Crystal  Space group  Method  Remark  Result
GeNTi₂  R3̄m  MS-PBEl  -  volume 13.1 Å³/atom
W₃Fe intermetallic  Fm3̄m  PBEsol+DMFT  not the ground state  largest lasting moment of a d shell in the paramagnet 1.622 μB; largest instantaneous moment of a d shell 2.240 μB